- gaseous TMCTS, name: 2,4,6,8-tetramethylcyclotetrasiloxane: binary-encounter-Bethe (BEB) theory on Hartree-Fock orbitals with an ωB97M-V threshold (remark: not checked against measurements) electron-impact ionization rate coefficient (Maxwellian electrons, kT = 2 eV) 2.9e-16 m³/s, electron-impact ionization rate coefficient (Maxwellian electrons, kT = 3 eV) 3.1e-15 m³/s, electron-impact ionization rate coefficient (Maxwellian electrons, kT = 5 eV) 2.6e-14 m³/s, electron-impact ionization rate coefficient (Maxwellian electrons, kT = 10 eV) 1.6e-13 m³/s
- gaseous COBr2, name: carbonyl bromide: binary-encounter-Bethe (BEB) theory on Hartree-Fock orbitals with an ωB97M-V threshold (remark: not checked against measurements) electron-impact ionization rate coefficient (Maxwellian electrons, kT = 2 eV) 1.8e-16 m³/s, electron-impact ionization rate coefficient (Maxwellian electrons, kT = 3 eV) 1.7e-15 m³/s, electron-impact ionization rate coefficient (Maxwellian electrons, kT = 5 eV) 1.2e-14 m³/s, electron-impact ionization rate coefficient (Maxwellian electrons, kT = 10 eV) 6.8e-14 m³/s
- gaseous YOCl, name: chlorooxoyttrium: binary-encounter-Bethe (BEB) theory on Hartree-Fock orbitals with an ωB97M-V threshold (remark: not checked against measurements; Hartree-Fock's electronic state may differ from DFT's) electron-impact ionization rate coefficient (Maxwellian electrons, kT = 2 eV) 3.6e-16 m³/s, electron-impact ionization rate coefficient (Maxwellian electrons, kT = 3 eV) 2.8e-15 m³/s, electron-impact ionization rate coefficient (Maxwellian electrons, kT = 5 eV) 1.7e-14 m³/s, electron-impact ionization rate coefficient (Maxwellian electrons, kT = 10 eV) 7.7e-14 m³/s
- gaseous HfCp(OMe), name: (cyclopentadienyl)(methoxo)hafnium: binary-encounter-Bethe (BEB) theory on Hartree-Fock orbitals with an ωB97M-V threshold (remark: not checked against measurements; Hartree-Fock's electronic state may differ from DFT's; spin-contaminated) electron-impact ionization rate coefficient (Maxwellian electrons, kT = 2 eV) 2.4e-15 m³/s, electron-impact ionization rate coefficient (Maxwellian electrons, kT = 3 eV) 1.1e-14 m³/s, electron-impact ionization rate coefficient (Maxwellian electrons, kT = 5 eV) 4.4e-14 m³/s, electron-impact ionization rate coefficient (Maxwellian electrons, kT = 10 eV) 1.7e-13 m³/s
- gaseous Co(OH), name: hydroxocobalt: binary-encounter-Bethe (BEB) theory on Hartree-Fock orbitals with an ωB97M-V threshold (remark: not checked against measurements; its ionization threshold is unsure; Hartree-Fock's electronic state may differ from DFT's; spin-contaminated) electron-impact ionization rate coefficient (Maxwellian electrons, kT = 2 eV) 3.5e-16 m³/s, electron-impact ionization rate coefficient (Maxwellian electrons, kT = 3 eV) 2e-15 m³/s, electron-impact ionization rate coefficient (Maxwellian electrons, kT = 5 eV) 9.5e-15 m³/s, electron-impact ionization rate coefficient (Maxwellian electrons, kT = 10 eV) 4e-14 m³/s
- gaseous MoCpH(CO)2, name: dicarbonyl(cyclopentadienyl)hydridomolybdenum: binary-encounter-Bethe (BEB) theory on Hartree-Fock orbitals with an ωB97M-V threshold (remark: not checked against measurements; Hartree-Fock's electronic state may differ from DFT's; a ground state's spin is unsure) electron-impact ionization rate coefficient (Maxwellian electrons, kT = 2 eV) 1.1e-15 m³/s, electron-impact ionization rate coefficient (Maxwellian electrons, kT = 3 eV) 6.4e-15 m³/s, electron-impact ionization rate coefficient (Maxwellian electrons, kT = 5 eV) 3.3e-14 m³/s, electron-impact ionization rate coefficient (Maxwellian electrons, kT = 10 eV) 1.5e-13 m³/s
- gaseous Mo(MeCp)(CO)2(NO), name: dicarbonyl(methylcyclopentadienyl)(nitrosyl)molybdenum: binary-encounter-Bethe (BEB) theory on Hartree-Fock orbitals with an ωB97M-V threshold (remark: not checked against measurements; its ionization threshold is unsure; Hartree-Fock's electronic state may differ from DFT's) electron-impact ionization rate coefficient (Maxwellian electrons, kT = 2 eV) 1.3e-15 m³/s, electron-impact ionization rate coefficient (Maxwellian electrons, kT = 3 eV) 7.4e-15 m³/s, electron-impact ionization rate coefficient (Maxwellian electrons, kT = 5 eV) 3.8e-14 m³/s, electron-impact ionization rate coefficient (Maxwellian electrons, kT = 10 eV) 1.8e-13 m³/s
- gaseous Zr(SiH3)4, name: tetrakis(silyl)zirconium: binary-encounter-Bethe (BEB) theory on Hartree-Fock orbitals with an ωB97M-V threshold (remark: not checked against measurements; Hartree-Fock's electronic state may differ from DFT's) electron-impact ionization rate coefficient (Maxwellian electrons, kT = 2 eV) 1.2e-15 m³/s, electron-impact ionization rate coefficient (Maxwellian electrons, kT = 3 eV) 8e-15 m³/s, electron-impact ionization rate coefficient (Maxwellian electrons, kT = 5 eV) 4.5e-14 m³/s, electron-impact ionization rate coefficient (Maxwellian electrons, kT = 10 eV) 2e-13 m³/s
- gaseous SnF2Br2, name: dibromodifluorotin: binary-encounter-Bethe (BEB) theory on Hartree-Fock orbitals with an ωB97M-V threshold (remark: not checked against measurements) electron-impact ionization rate coefficient (Maxwellian electrons, kT = 2 eV) 1.4e-16 m³/s, electron-impact ionization rate coefficient (Maxwellian electrons, kT = 3 eV) 1.6e-15 m³/s, electron-impact ionization rate coefficient (Maxwellian electrons, kT = 5 eV) 1.2e-14 m³/s, electron-impact ionization rate coefficient (Maxwellian electrons, kT = 10 eV) 7.2e-14 m³/s
- gaseous SiCl2(SMe2), name: dichloro(dimethyl sulfide)silicon: binary-encounter-Bethe (BEB) theory on Hartree-Fock orbitals with an ωB97M-V threshold (remark: not checked against measurements) electron-impact ionization rate coefficient (Maxwellian electrons, kT = 2 eV) 7.1e-16 m³/s, electron-impact ionization rate coefficient (Maxwellian electrons, kT = 3 eV) 4.8e-15 m³/s, electron-impact ionization rate coefficient (Maxwellian electrons, kT = 5 eV) 2.8e-14 m³/s, electron-impact ionization rate coefficient (Maxwellian electrons, kT = 10 eV) 1.4e-13 m³/s
- gaseous SnH(NH2)2, name: diamidohydridotin: binary-encounter-Bethe (BEB) theory on Hartree-Fock orbitals with an ωB97M-V threshold (remark: not checked against measurements) electron-impact ionization rate coefficient (Maxwellian electrons, kT = 2 eV) 5.4e-16 m³/s, electron-impact ionization rate coefficient (Maxwellian electrons, kT = 3 eV) 3.2e-15 m³/s, electron-impact ionization rate coefficient (Maxwellian electrons, kT = 5 eV) 1.7e-14 m³/s, electron-impact ionization rate coefficient (Maxwellian electrons, kT = 10 eV) 7.5e-14 m³/s
- gaseous ZnMe2, name: dimethylzinc: binary-encounter-Bethe (BEB) theory on Hartree-Fock orbitals with an ωB97M-V threshold (remark: not checked against measurements) electron-impact ionization rate coefficient (Maxwellian electrons, kT = 2 eV) 2.3e-16 m³/s, electron-impact ionization rate coefficient (Maxwellian electrons, kT = 3 eV) 1.9e-15 m³/s, electron-impact ionization rate coefficient (Maxwellian electrons, kT = 5 eV) 1.2e-14 m³/s, electron-impact ionization rate coefficient (Maxwellian electrons, kT = 10 eV) 6.3e-14 m³/s
- gaseous NClBr2, name: dibromochloroamine: binary-encounter-Bethe (BEB) theory on Hartree-Fock orbitals with an ωB97M-V threshold (remark: not checked against measurements) electron-impact ionization rate coefficient (Maxwellian electrons, kT = 2 eV) 3e-16 m³/s, electron-impact ionization rate coefficient (Maxwellian electrons, kT = 3 eV) 2.6e-15 m³/s, electron-impact ionization rate coefficient (Maxwellian electrons, kT = 5 eV) 1.7e-14 m³/s, electron-impact ionization rate coefficient (Maxwellian electrons, kT = 10 eV) 8.9e-14 m³/s
- gaseous Sn(hmds), name: (bis(trimethylsilyl)amido)tin: binary-encounter-Bethe (BEB) theory on Hartree-Fock orbitals with an ωB97M-V threshold (remark: not checked against measurements) electron-impact ionization rate coefficient (Maxwellian electrons, kT = 2 eV) 2e-15 m³/s, electron-impact ionization rate coefficient (Maxwellian electrons, kT = 3 eV) 9.9e-15 m³/s, electron-impact ionization rate coefficient (Maxwellian electrons, kT = 5 eV) 4.9e-14 m³/s, electron-impact ionization rate coefficient (Maxwellian electrons, kT = 10 eV) 2.3e-13 m³/s
- gaseous SbOBr2, name: dibromooxoantimony: binary-encounter-Bethe (BEB) theory on Hartree-Fock orbitals with an ωB97M-V threshold (remark: not checked against measurements; its ionization threshold is unsure) electron-impact ionization rate coefficient (Maxwellian electrons, kT = 2 eV) 3.2e-16 m³/s, electron-impact ionization rate coefficient (Maxwellian electrons, kT = 3 eV) 2.8e-15 m³/s, electron-impact ionization rate coefficient (Maxwellian electrons, kT = 5 eV) 1.9e-14 m³/s, electron-impact ionization rate coefficient (Maxwellian electrons, kT = 10 eV) 9.4e-14 m³/s
- gaseous PhCOOH, name: benzoic acid: binary-encounter-Bethe (BEB) theory on Hartree-Fock orbitals with an ωB97M-V threshold (remark: not checked against measurements) electron-impact ionization rate coefficient (Maxwellian electrons, kT = 2 eV) 3.7e-16 m³/s, electron-impact ionization rate coefficient (Maxwellian electrons, kT = 3 eV) 2.9e-15 m³/s, electron-impact ionization rate coefficient (Maxwellian electrons, kT = 5 eV) 1.8e-14 m³/s, electron-impact ionization rate coefficient (Maxwellian electrons, kT = 10 eV) 1e-13 m³/s
- gaseous NbOF3, name: trifluorooxoniobium: binary-encounter-Bethe (BEB) theory on Hartree-Fock orbitals with an ωB97M-V threshold (remark: not checked against measurements; Hartree-Fock's electronic state may differ from DFT's) electron-impact ionization rate coefficient (Maxwellian electrons, kT = 2 eV) 2.6e-17 m³/s, electron-impact ionization rate coefficient (Maxwellian electrons, kT = 3 eV) 3.7e-16 m³/s, electron-impact ionization rate coefficient (Maxwellian electrons, kT = 5 eV) 3.9e-15 m³/s, electron-impact ionization rate coefficient (Maxwellian electrons, kT = 10 eV) 3e-14 m³/s
- gaseous GaCl2(AsH3), name: (arsine)dichlorogallium: binary-encounter-Bethe (BEB) theory on Hartree-Fock orbitals with an ωB97M-V threshold (remark: not checked against measurements) electron-impact ionization rate coefficient (Maxwellian electrons, kT = 2 eV) 4.8e-16 m³/s, electron-impact ionization rate coefficient (Maxwellian electrons, kT = 3 eV) 3.5e-15 m³/s, electron-impact ionization rate coefficient (Maxwellian electrons, kT = 5 eV) 2.2e-14 m³/s, electron-impact ionization rate coefficient (Maxwellian electrons, kT = 10 eV) 1.1e-13 m³/s
- gaseous PO2H, name: hydridodioxophosphorus: binary-encounter-Bethe (BEB) theory on Hartree-Fock orbitals with an ωB97M-V threshold (remark: not checked against measurements) electron-impact ionization rate coefficient (Maxwellian electrons, kT = 2 eV) 2.7e-17 m³/s, electron-impact ionization rate coefficient (Maxwellian electrons, kT = 3 eV) 3.8e-16 m³/s, electron-impact ionization rate coefficient (Maxwellian electrons, kT = 5 eV) 3.8e-15 m³/s, electron-impact ionization rate coefficient (Maxwellian electrons, kT = 10 eV) 2.7e-14 m³/s
- gaseous MoBr, name: molybdenum monobromide: binary-encounter-Bethe (BEB) theory on Hartree-Fock orbitals with an ωB97M-V threshold (remark: not checked against measurements; its ionization threshold is unsure; Hartree-Fock's electronic state may differ from DFT's) electron-impact ionization rate coefficient (Maxwellian electrons, kT = 2 eV) 7.2e-16 m³/s, electron-impact ionization rate coefficient (Maxwellian electrons, kT = 3 eV) 4.6e-15 m³/s, electron-impact ionization rate coefficient (Maxwellian electrons, kT = 5 eV) 2.3e-14 m³/s, electron-impact ionization rate coefficient (Maxwellian electrons, kT = 10 eV) 9.6e-14 m³/s
- gaseous In(tBu)3, name: tris(tert-butyl)indium: binary-encounter-Bethe (BEB) theory on Hartree-Fock orbitals with an ωB97M-V threshold (remark: not checked against measurements) electron-impact ionization rate coefficient (Maxwellian electrons, kT = 2 eV) 1.4e-15 m³/s, electron-impact ionization rate coefficient (Maxwellian electrons, kT = 3 eV) 8.7e-15 m³/s, electron-impact ionization rate coefficient (Maxwellian electrons, kT = 5 eV) 5e-14 m³/s, electron-impact ionization rate coefficient (Maxwellian electrons, kT = 10 eV) 2.5e-13 m³/s
- gaseous BBr3(thf), name: tribromo(tetrahydrofuran)boron: binary-encounter-Bethe (BEB) theory on Hartree-Fock orbitals with an ωB97M-V threshold (remark: not checked against measurements) electron-impact ionization rate coefficient (Maxwellian electrons, kT = 2 eV) 7.3e-16 m³/s, electron-impact ionization rate coefficient (Maxwellian electrons, kT = 3 eV) 5.8e-15 m³/s, electron-impact ionization rate coefficient (Maxwellian electrons, kT = 5 eV) 3.6e-14 m³/s, electron-impact ionization rate coefficient (Maxwellian electrons, kT = 10 eV) 1.8e-13 m³/s
- gaseous V(OH)4, name: tetrahydroxovanadium: binary-encounter-Bethe (BEB) theory on Hartree-Fock orbitals with an ωB97M-V threshold (remark: not checked against measurements; its ionization threshold is unsure; Hartree-Fock's electronic state may differ from DFT's) electron-impact ionization rate coefficient (Maxwellian electrons, kT = 2 eV) 1.2e-16 m³/s, electron-impact ionization rate coefficient (Maxwellian electrons, kT = 3 eV) 1e-15 m³/s, electron-impact ionization rate coefficient (Maxwellian electrons, kT = 5 eV) 8.1e-15 m³/s, electron-impact ionization rate coefficient (Maxwellian electrons, kT = 10 eV) 5.1e-14 m³/s
- gaseous Al(NMe2)2, name: bis(dimethylamido)aluminium: binary-encounter-Bethe (BEB) theory on Hartree-Fock orbitals with an ωB97M-V threshold (remark: not checked against measurements) electron-impact ionization rate coefficient (Maxwellian electrons, kT = 2 eV) 9.8e-16 m³/s, electron-impact ionization rate coefficient (Maxwellian electrons, kT = 3 eV) 5.6e-15 m³/s, electron-impact ionization rate coefficient (Maxwellian electrons, kT = 5 eV) 2.9e-14 m³/s, electron-impact ionization rate coefficient (Maxwellian electrons, kT = 10 eV) 1.4e-13 m³/s
- gaseous IrFCl, name: chlorofluoroiridium: binary-encounter-Bethe (BEB) theory on Hartree-Fock orbitals with an ωB97M-V threshold (remark: not checked against measurements; Hartree-Fock's electronic state may differ from DFT's) electron-impact ionization rate coefficient (Maxwellian electrons, kT = 2 eV) 1e-16 m³/s, electron-impact ionization rate coefficient (Maxwellian electrons, kT = 3 eV) 1.1e-15 m³/s, electron-impact ionization rate coefficient (Maxwellian electrons, kT = 5 eV) 8.5e-15 m³/s, electron-impact ionization rate coefficient (Maxwellian electrons, kT = 10 eV) 5e-14 m³/s
- gaseous Hf(NCO), name: (isocyanato)hafnium: binary-encounter-Bethe (BEB) theory on Hartree-Fock orbitals with an ωB97M-V threshold (remark: not checked against measurements; its ionization threshold is unsure; Hartree-Fock's electronic state may differ from DFT's) electron-impact ionization rate coefficient (Maxwellian electrons, kT = 2 eV) 1.4e-15 m³/s, electron-impact ionization rate coefficient (Maxwellian electrons, kT = 3 eV) 6.6e-15 m³/s, electron-impact ionization rate coefficient (Maxwellian electrons, kT = 5 eV) 2.6e-14 m³/s, electron-impact ionization rate coefficient (Maxwellian electrons, kT = 10 eV) 9.3e-14 m³/s
- gaseous Ru(CO)(PH3), name: carbonyl(phosphine)ruthenium: binary-encounter-Bethe (BEB) theory on Hartree-Fock orbitals with an ωB97M-V threshold (remark: not checked against measurements; Hartree-Fock's electronic state may differ from DFT's; a ground state's spin is unsure) electron-impact ionization rate coefficient (Maxwellian electrons, kT = 2 eV) 1e-15 m³/s, electron-impact ionization rate coefficient (Maxwellian electrons, kT = 3 eV) 5.5e-15 m³/s, electron-impact ionization rate coefficient (Maxwellian electrons, kT = 5 eV) 2.6e-14 m³/s, electron-impact ionization rate coefficient (Maxwellian electrons, kT = 10 eV) 1.1e-13 m³/s
- gaseous Ir(O)H2, name: dihydridooxoiridium: binary-encounter-Bethe (BEB) theory on Hartree-Fock orbitals with an ωB97M-V threshold (remark: not checked against measurements; Hartree-Fock's electronic state may differ from DFT's) electron-impact ionization rate coefficient (Maxwellian electrons, kT = 2 eV) 1.4e-16 m³/s, electron-impact ionization rate coefficient (Maxwellian electrons, kT = 3 eV) 1.2e-15 m³/s, electron-impact ionization rate coefficient (Maxwellian electrons, kT = 5 eV) 8.7e-15 m³/s, electron-impact ionization rate coefficient (Maxwellian electrons, kT = 10 eV) 4.8e-14 m³/s
- gaseous HfBr(NMe2)2, name: bromobis(dimethylamido)hafnium: binary-encounter-Bethe (BEB) theory on Hartree-Fock orbitals with an ωB97M-V threshold (remark: not checked against measurements; Hartree-Fock's electronic state may differ from DFT's) electron-impact ionization rate coefficient (Maxwellian electrons, kT = 2 eV) 1.5e-15 m³/s, electron-impact ionization rate coefficient (Maxwellian electrons, kT = 3 eV) 8e-15 m³/s, electron-impact ionization rate coefficient (Maxwellian electrons, kT = 5 eV) 4e-14 m³/s, electron-impact ionization rate coefficient (Maxwellian electrons, kT = 10 eV) 1.8e-13 m³/s
- gaseous SiMeBr, name: bromo(methyl)silicon: binary-encounter-Bethe (BEB) theory on Hartree-Fock orbitals with an ωB97M-V threshold (remark: not checked against measurements) electron-impact ionization rate coefficient (Maxwellian electrons, kT = 2 eV) 4.8e-16 m³/s, electron-impact ionization rate coefficient (Maxwellian electrons, kT = 3 eV) 3.4e-15 m³/s, electron-impact ionization rate coefficient (Maxwellian electrons, kT = 5 eV) 1.9e-14 m³/s, electron-impact ionization rate coefficient (Maxwellian electrons, kT = 10 eV) 8.7e-14 m³/s
- gaseous Pt(C2H4)(CO)2, name: dicarbonyl(ethylene)platinum: binary-encounter-Bethe (BEB) theory on Hartree-Fock orbitals with an ωB97M-V threshold (remark: not checked against measurements; Hartree-Fock's electronic state may differ from DFT's) electron-impact ionization rate coefficient (Maxwellian electrons, kT = 2 eV) 3.9e-16 m³/s, electron-impact ionization rate coefficient (Maxwellian electrons, kT = 3 eV) 3e-15 m³/s, electron-impact ionization rate coefficient (Maxwellian electrons, kT = 5 eV) 1.9e-14 m³/s, electron-impact ionization rate coefficient (Maxwellian electrons, kT = 10 eV) 1e-13 m³/s
- gaseous C2H3F, name: fluoroethylene: binary-encounter-Bethe (BEB) theory on Hartree-Fock orbitals with an ωB97M-V threshold (remark: not checked against measurements) electron-impact ionization rate coefficient (Maxwellian electrons, kT = 2 eV) 8.8e-17 m³/s, electron-impact ionization rate coefficient (Maxwellian electrons, kT = 3 eV) 7.4e-16 m³/s, electron-impact ionization rate coefficient (Maxwellian electrons, kT = 5 eV) 5.2e-15 m³/s, electron-impact ionization rate coefficient (Maxwellian electrons, kT = 10 eV) 3e-14 m³/s